First-principles data

LuIr3B (space group Pm-3m); DFT-r2SCAN; formation energy: -0.7 eV/atom
ThSbSe2 (space group P-3m1); r2SCAN+rVV10; formation energy: -1.4 eV/atom